Simulation summary

Within the RPA on formation and cohesion (on r2SCAN's orbitals), HgCd2 (I4/mmm) is found to have a RPA atomization energy per atom of 0.82 eV/atom and a RPA formation energy of -0.01 eV/atom.